First-principles data

| Compound | Space group | Functional | Result |
|---|---|---|---|
| Hg2TeO3 | Pma2 | r²SCAN+rVV10 shifted to the HSE06 gap | refractive index at 589 nm (along a) 2.40; refractive index at 589 nm (along b) 2.51; refractive index at 589 nm (along c) 2.43 |
| LiYSiO4 | Pnma | r²SCAN shifted to the HSE06 gap | refractive index at long wavelengths 1.70; electronic permittivity 2.89; refractive index at 589 nm 1.72; birefringence at long wavelengths 0.024; birefringence at 589 nm 0.026; Abbe number 63 |
| HoIrSn | P-62m | r²SCAN | mean Bader basin volume (Ho) 15.5 Å³; mean Bader basin volume (Ir) 25.8 Å³; mean Bader basin volume (Sn) 20.9 Å³ |
| Sc5Zr3 | Pmm2 | r²SCAN | states at the Fermi level per eV per atom of its element (Sc 3d) 0.78; states at the Fermi level per eV per atom of its element (Zr 4d) 0.86 |